Task: estimate the r²SCAN+rVV10 result for a free-standing (100) film of 3 cation layers cut from monoclinic (P21/c) Hf0.5Zr0.5O2 (Hf and Zr in alternate planes, bare) (remark: not checked against measurements; it may have no barrier to the lower form; only metastable).
Answer: ECN of cation layer 1 from the higher-vacuum-level face 5.3, ECN of cation layer 2 from the higher-vacuum-level face 6.6 and ECN of cation layer 3 from the higher-vacuum-level face 4.5

Task: estimate the r²SCAN+rVV10 result for an unsupported (101) nanosheet comprising 8 cationic layers of orthorhombic Pca21-ZrO$_2$ (polar axis c, at +1.5% biaxial strain, with 1 × (OH⁻ added on the positive face and H⁺ added on the negative face) per 38 Å² cell) (remark: not checked against measurements).
Answer: effective coordination number CN_eff for cation plane 1, starting from the surface with positive polarization charge 5.6, effective coordination number CN_eff for cation plane 2, starting from the surface with positive polarization charge 6.2, effective coordination number CN_eff for cation plane 3, starting from the surface with positive polarization charge 6.8, effective coordination number CN_eff for cation plane 4, starting from the surface with positive polarization charge 6.7, effective coordination number CN_eff for cation plane 5, starting from the surface with positive polarization charge 6.7 and effective coordination number CN_eff for cation plane 6, starting from the surface with positive polarization charge 6.7

Task: estimate the r²SCAN+rVV10 result for a free-standing (111) slab of nonpolar orthorhombic (Pbcn) HfO$_2$ with 4 cation layers (indexed on a 4.9 × 5.7 × 5.2 Å cell, bare) (remark: not checked against measurements; it may have no barrier to the lower form; only metastable).
Answer: effective co-ordination number of cation layer 1, counting inwards from each face and averaging the two 4.9 and effective co-ordination number of cation layer 2, counting inwards from each face and averaging the two 5.9

Q: What does r²SCAN+rVV10 give for an unsupported (111) thin film of fluorite-structured CeO$_2$ (Fm-3m) with 5 cation layers (bare) (remark: not checked against measurements)?
A: The effective co-ordination number of cation layer 1, counting inwards from each face and averaging the two is 7.0, the effective co-ordination number of cation layer 2, counting inwards from each face and averaging the two is 8.0 and the effective co-ordination number of cation layer 3, counting inwards from each face and averaging the two is 8.0.

Task: estimate the r²SCAN+rVV10 result for an unsupported MgO(210) film (NaCl structure, Fm-3m, 14 cation layers) (bare) (remark: not checked against measurements).
Answer: effective co-ordination number of cation layer 1, counting inwards from each face and averaging the two 3.9, effective co-ordination number of cation layer 2, counting inwards from each face and averaging the two 4.9, effective co-ordination number of cation layer 3, counting inwards from each face and averaging the two 5.8, effective co-ordination number of cation layer 4, counting inwards from each face and averaging the two 6.0, effective co-ordination number of cation layer 5, counting inwards from each face and averaging the two 6.0 and effective co-ordination number of cation layer 6, counting inwards from each face and averaging the two 6.0

Q: What does r²SCAN+rVV10 give for a (0001)-cut slab of B4 (wurtzite, P63mc) GaN with 6 cationic layers and vacuum on both sides (2×2 cell, with 3 × (F⁻ added on the positive face and H⁺ added on the negative face) per 35 Å² cell) (remark: not checked against measurements)?
A: The effective coordination number CN_eff for cation plane 1, starting from the surface with positive polarization charge is 4.2, the effective coordination number CN_eff for cation plane 2, starting from the surface with positive polarization charge is 4.0, the effective coordination number CN_eff for cation plane 3, starting from the surface with positive polarization charge is 4.0, the effective coordination number CN_eff for cation plane 4, starting from the surface with positive polarization charge is 4.0, the effective coordination number CN_eff for cation plane 5, starting from the surface with positive polarization charge is 4.0 and the effective coordination number CN_eff for cation plane 6, starting from the surface with positive polarization charge is 4.0.

Q: What does r²SCAN+rVV10 give for a (11-20)-cut slab of B4 (wurtzite, P63mc) ZnO with 10 cationic layers and vacuum on both sides (with 1 NH3 taken up on each face per 29 Å² cell) (remark: not checked against measurements)?
A: The effective co-ordination number of cation layer 1, counting inwards from each face and averaging the two is 3.5, the effective co-ordination number of cation layer 2, counting inwards from each face and averaging the two is 4.0, the effective co-ordination number of cation layer 3, counting inwards from each face and averaging the two is 4.0, the effective co-ordination number of cation layer 4, counting inwards from each face and averaging the two is 4.0 and the effective co-ordination number of cation layer 5, counting inwards from each face and averaging the two is 4.0.

Task: estimate the r²SCAN+rVV10 result for a free-standing (101) film of 6 cation layers cut from rutile (P42/mnm) GeO2 (2×1 cell, with 5 H2O taken up on each face per 46 Å² cell) (remark: not checked against measurements).
Answer: effective co-ordination number of cation layer 1, counting inwards from each face and averaging the two 6.0, effective co-ordination number of cation layer 2, counting inwards from each face and averaging the two 6.0 and effective co-ordination number of cation layer 3, counting inwards from each face and averaging the two 6.0